Computed values

| formula | space group | system | functional | remark | result |
|---|---|---|---|---|---|
| B11 ZrAg | P4/nmm | - | r²SCAN | - | near-Fermi-level density of states (DOS, window half-width ≈ 0.2 eV) 0.526 states/eV per atom; Fermi-surface average of vF 5.005 10⁵ m/s |
| SnSi₂CGe₂ | Cm, No. 8 | +2.4% (001) biaxial strain, out-of-plane dimension fixed | GGA-PBE | doubtful | near-Fermi-level density of states (DOS, window half-width ≈ 0.2 eV) 0.153 states/eV per atom |